{"compound": "monoclinic Au1 Nb2 Ta6", "space_group": "C2/m, #12", "method": "r2SCAN", "remark": "metallic, and in good metals electrons carry most of the heat", "B/G ratio": 3.40, "longitudinal speed of sound [km/s]": 4.26, "transverse wave speed cT [km/s]": 1.96, "mean sound velocity vm [km/s]": 2.21, "θ_Debye [K]": 251, "minimal lattice thermal conductivity (k_min) [W/m·K]": 0.67}
{"compound": "Pt4Zn3Ga", "space_group": "I4/mmm", "method": "r2SCAN", "remark": "metallic, and in good metals electrons carry most of the heat", "B/G ratio": 2.70, "longitudinal speed of sound [km/s]": 4.42, "transverse wave speed cT [km/s]": 2.20, "mean sound velocity vm [km/s]": 2.47, "θ_Debye [K]": 303, "minimal lattice thermal conductivity (k_min) [W/m·K]": 0.83}
{"compound": "rhombohedral Al9 Mg2 Sr1", "space_group": "R-3m, #166", "method": "r2SCAN", "remark": "metallic, and in good metals electrons carry most of the heat", "B/G ratio": 2.79, "longitudinal speed of sound [km/s]": 5.97, "transverse wave speed cT [km/s]": 2.94, "mean sound velocity vm [km/s]": 3.30, "θ_Debye [K]": 365, "minimal lattice thermal conductivity (k_min) [W/m·K]": 0.91}
{"compound": "Pb3Zn3(TeO6)(PO4)2", "space_group": "P321", "method": "r2SCAN", "B/G ratio": 2.56, "longitudinal speed of sound [km/s]": 4.51, "transverse wave speed cT [km/s]": 2.29, "mean sound velocity vm [km/s]": 2.56, "θ_Debye [K]": 318, "minimal lattice thermal conductivity (k_min) [W/m·K]": 0.88}
{"compound": "tetragonal Mg2 Rh4 Sn1 Zr1", "space_group": "P4/mmm, #123", "method": "r2SCAN", "remark": "metallic, and in good metals electrons carry most of the heat", "B/G ratio": 2.39, "longitudinal speed of sound [km/s]": 5.38, "transverse wave speed cT [km/s]": 2.79, "mean sound velocity vm [km/s]": 3.12, "θ_Debye [K]": 370, "minimal lattice thermal conductivity (k_min) [W/m·K]": 0.97}
{"compound": "MnNiAu", "space_group": "Cmcm", "method": "r2SCAN", "remark": "metallic, and in good metals electrons carry most of the heat", "B/G ratio": 2.41, "longitudinal speed of sound [km/s]": 4.33, "transverse wave speed cT [km/s]": 2.24, "mean sound velocity vm [km/s]": 2.51, "θ_Debye [K]": 309, "minimal lattice thermal conductivity (k_min) [W/m·K]": 0.84}
{"compound": "tetragonal Al4 Ba2 Si3 Zn1", "space_group": "P-4m2, #115", "method": "r2SCAN", "remark": "metallic, and in good metals electrons carry most of the heat", "B/G ratio": 1.53, "longitudinal speed of sound [km/s]": 5.28, "transverse wave speed cT [km/s]": 3.12, "mean sound velocity vm [km/s]": 3.46, "θ_Debye [K]": 369, "minimal lattice thermal conductivity (k_min) [W/m·K]": 0.82}
{"compound": "Zr3BN", "space_group": "Cmcm", "method": "r2SCAN", "remark": "metallic, and in good metals electrons carry most of the heat", "B/G ratio": 1.89, "longitudinal speed of sound [km/s]": 6.73, "transverse wave speed cT [km/s]": 3.75, "mean sound velocity vm [km/s]": 4.17, "θ_Debye [K]": 503, "minimal lattice thermal conductivity (k_min) [W/m·K]": 1.3}
{"compound": "Y3Zn2", "space_group": "P4/mmm", "method": "r2SCAN", "remark": "metallic, and in good metals electrons carry most of the heat", "B/G ratio": 1.72, "longitudinal speed of sound [km/s]": 4.31, "transverse wave speed cT [km/s]": 2.47, "mean sound velocity vm [km/s]": 2.74, "θ_Debye [K]": 279, "minimal lattice thermal conductivity (k_min) [W/m·K]": 0.60}
{"compound": "Zr2Mn4P3", "space_group": "P-62m", "method": "r2SCAN", "remark": "metallic, and in good metals electrons carry most of the heat", "B/G ratio": 1.54, "longitudinal speed of sound [km/s]": 6.54, "transverse wave speed cT [km/s]": 3.86, "mean sound velocity vm [km/s]": 4.28, "θ_Debye [K]": 530, "minimal lattice thermal conductivity (k_min) [W/m·K]": 1.4}
{"compound": "tetragonal Ti2 Zn1 Zr3", "space_group": "P4/mmm, #123", "method": "r2SCAN", "remark": "metallic, and in good metals electrons carry most of the heat", "B/G ratio": 3.80, "longitudinal speed of sound [km/s]": 4.63, "transverse wave speed cT [km/s]": 2.04, "mean sound velocity vm [km/s]": 2.31, "θ_Debye [K]": 253, "minimal lattice thermal conductivity (k_min) [W/m·K]": 0.66}
{"compound": "K2SbB3O8", "space_group": "P21/c", "method": "r2SCAN", "B/G ratio": 1.52, "longitudinal speed of sound [km/s]": 5.62, "transverse wave speed cT [km/s]": 3.33, "mean sound velocity vm [km/s]": 3.68, "θ_Debye [K]": 473, "minimal lattice thermal conductivity (k_min) [W/m·K]": 1.3}
{"compound": "Ag2SF", "space_group": "Imma", "method": "r2SCAN", "remark": "metallic, and in good metals electrons carry most of the heat", "B/G ratio": 5.68, "longitudinal speed of sound [km/s]": 3.91, "transverse wave speed cT [km/s]": 1.48, "mean sound velocity vm [km/s]": 1.68, "θ_Debye [K]": 197, "minimal lattice thermal conductivity (k_min) [W/m·K]": 0.59}
{"compound": "monoclinic palladium disulfide", "space_group": "C2/m, #12", "method": "r2SCAN+rVV10", "B/G ratio": 2.57, "longitudinal speed of sound [km/s]": 3.81, "transverse wave speed cT [km/s]": 1.93, "mean sound velocity vm [km/s]": 2.16, "θ_Debye [K]": 242, "minimal lattice thermal conductivity (k_min) [W/m·K]": 0.60}
{"compound": "rhombohedral Ge1 O6 Sc2 Zn1", "space_group": "R3, #146", "method": "r2SCAN", "B/G ratio": 2.17, "longitudinal speed of sound [km/s]": 7.05, "transverse wave speed cT [km/s]": 3.77, "mean sound velocity vm [km/s]": 4.21, "θ_Debye [K]": 567, "minimal lattice thermal conductivity (k_min) [W/m·K]": 1.7}
{"compound": "Sr4Pt2Al3", "space_group": "C2/m", "method": "r2SCAN", "remark": "metallic, and in good metals electrons carry most of the heat", "B/G ratio": 1.85, "longitudinal speed of sound [km/s]": 3.48, "transverse wave speed cT [km/s]": 1.95, "mean sound velocity vm [km/s]": 2.17, "θ_Debye [K]": 214, "minimal lattice thermal conductivity (k_min) [W/m·K]": 0.45}
{"compound": "Ba5Al5Bi", "space_group": "P-6m2", "method": "r2SCAN", "remark": "metallic, and in good metals electrons carry most of the heat", "B/G ratio": 1.47, "longitudinal speed of sound [km/s]": 3.53, "transverse wave speed cT [km/s]": 2.11, "mean sound velocity vm [km/s]": 2.33, "θ_Debye [K]": 217, "minimal lattice thermal conductivity (k_min) [W/m·K]": 0.42}
{"compound": "tetragonal Cr4 V3 W1", "space_group": "P4/mmm, #123", "method": "r2SCAN", "remark": "metallic, and in good metals electrons carry most of the heat", "B/G ratio": 2.13, "longitudinal speed of sound [km/s]": 5.61, "transverse wave speed cT [km/s]": 3.01, "mean sound velocity vm [km/s]": 3.36, "θ_Debye [K]": 427, "minimal lattice thermal conductivity (k_min) [W/m·K]": 1.2}
{"compound": "NiIrTe6", "space_group": "R-3", "method": "r2SCAN", "remark": "metallic, and in good metals electrons carry most of the heat", "B/G ratio": 3.47, "longitudinal speed of sound [km/s]": 3.39, "transverse wave speed cT [km/s]": 1.55, "mean sound velocity vm [km/s]": 1.74, "θ_Debye [K]": 178, "minimal lattice thermal conductivity (k_min) [W/m·K]": 0.43}
{"compound": "monoclinic Br2 Cu2 O6 Sr2 Te1", "space_group": "P21/c, #14", "method": "r2SCAN", "B/G ratio": 1.89, "longitudinal speed of sound [km/s]": 4.39, "transverse wave speed cT [km/s]": 2.45, "mean sound velocity vm [km/s]": 2.72, "θ_Debye [K]": 311, "minimal lattice thermal conductivity (k_min) [W/m·K]": 0.76}
{"compound": "BaTb2S4", "space_group": "Pnma", "method": "r2SCAN+rVV10", "B/G ratio": 1.86, "longitudinal speed of sound [km/s]": 4.55, "transverse wave speed cT [km/s]": 2.54, "mean sound velocity vm [km/s]": 2.83, "θ_Debye [K]": 286, "minimal lattice thermal conductivity (k_min) [W/m·K]": 0.62}
{"compound": "hexagonal Cu1 Sc1 Y1", "space_group": "P-62m, #189", "method": "r2SCAN", "remark": "metallic, and in good metals electrons carry most of the heat", "B/G ratio": 2.83, "longitudinal speed of sound [km/s]": 4.52, "transverse wave speed cT [km/s]": 2.22, "mean sound velocity vm [km/s]": 2.49, "θ_Debye [K]": 263, "minimal lattice thermal conductivity (k_min) [W/m·K]": 0.63}
{"compound": "rhombohedral Ba2 Cu1 Ga6 Ir1", "space_group": "R-3m, #166", "method": "r2SCAN", "remark": "metallic, and in good metals electrons carry most of the heat", "B/G ratio": 2.28, "longitudinal speed of sound [km/s]": 3.97, "transverse wave speed cT [km/s]": 2.09, "mean sound velocity vm [km/s]": 2.34, "θ_Debye [K]": 248, "minimal lattice thermal conductivity (k_min) [W/m·K]": 0.58}
{"compound": "tetragonal ordered Hf0.25Zr0.75Rh", "space_group": "P4/mmm, #123", "method": "r2SCAN", "remark": "metallic, and in good metals electrons carry most of the heat", "B/G ratio": 8.96, "longitudinal speed of sound [km/s]": 4.47, "transverse wave speed cT [km/s]": 1.39, "mean sound velocity vm [km/s]": 1.59, "θ_Debye [K]": 182, "minimal lattice thermal conductivity (k_min) [W/m·K]": 0.60}
{"compound": "C14 PrOs2", "method": "r2SCAN", "remark": "metallic, and in good metals electrons carry most of the heat", "B/G ratio": 5.86, "longitudinal speed of sound [km/s]": 4.05, "transverse wave speed cT [km/s]": 1.51, "mean sound velocity vm [km/s]": 1.71, "θ_Debye [K]": 191, "minimal lattice thermal conductivity (k_min) [W/m·K]": 0.55}
{"compound": "orthorhombic Ca2 Si4 Y1 Zn4", "space_group": "Immm, #71", "method": "r2SCAN", "remark": "metallic, and in good metals electrons carry most of the heat", "B/G ratio": 1.36, "longitudinal speed of sound [km/s]": 5.97, "transverse wave speed cT [km/s]": 3.64, "mean sound velocity vm [km/s]": 4.02, "θ_Debye [K]": 448, "minimal lattice thermal conductivity (k_min) [W/m·K]": 1.0}
{"compound": "orthorhombic Bi1 In1 Zr6", "space_group": "Amm2, #38", "method": "r2SCAN", "remark": "metallic, and in good metals electrons carry most of the heat", "B/G ratio": 2.26, "longitudinal speed of sound [km/s]": 4.45, "transverse wave speed cT [km/s]": 2.34, "mean sound velocity vm [km/s]": 2.62, "θ_Debye [K]": 275, "minimal lattice thermal conductivity (k_min) [W/m·K]": 0.63}
{"compound": "tetragonal Co5 Ga2 V1", "space_group": "I4/mmm, #139", "method": "r2SCAN", "remark": "metallic, and in good metals electrons carry most of the heat", "B/G ratio": 1.90, "longitudinal speed of sound [km/s]": 5.87, "transverse wave speed cT [km/s]": 3.26, "mean sound velocity vm [km/s]": 3.63, "θ_Debye [K]": 477, "minimal lattice thermal conductivity (k_min) [W/m·K]": 1.3}
{"compound": "MnSnF6", "space_group": "R-3", "method": "r2SCAN+U", "B/G ratio": 0.81, "longitudinal speed of sound [km/s]": 3.25, "transverse wave speed cT [km/s]": 2.22, "mean sound velocity vm [km/s]": 2.42, "θ_Debye [K]": 296, "minimal lattice thermal conductivity (k_min) [W/m·K]": 0.72}
{"compound": "trigonal Al1 La1 O8 V2", "space_group": "P-3m1, #164", "method": "r2SCAN", "B/G ratio": 2.76, "longitudinal speed of sound [km/s]": 6.57, "transverse wave speed cT [km/s]": 3.25, "mean sound velocity vm [km/s]": 3.65, "θ_Debye [K]": 455, "minimal lattice thermal conductivity (k_min) [W/m·K]": 1.3}
{"compound": "tetragonal F4 Mg1 Ni1", "space_group": "I41md, #109", "method": "r2SCAN+U", "B/G ratio": 2.34, "longitudinal speed of sound [km/s]": 6.69, "transverse wave speed cT [km/s]": 3.49, "mean sound velocity vm [km/s]": 3.91, "θ_Debye [K]": 523, "minimal lattice thermal conductivity (k_min) [W/m·K]": 1.5}
{"compound": "cubic Er1 Pd2 Sn1", "space_group": "Fm-3m, #225", "method": "r2SCAN", "remark": "metallic, and in good metals electrons carry most of the heat", "B/G ratio": 4.28, "longitudinal speed of sound [km/s]": 3.84, "transverse wave speed cT [km/s]": 1.62, "mean sound velocity vm [km/s]": 1.83, "θ_Debye [K]": 205, "minimal lattice thermal conductivity (k_min) [W/m·K]": 0.56}